KLiZnSe₂ (I-4m2, #119) / DFT-r2SCAN / formation energy: -1.25 eV/atom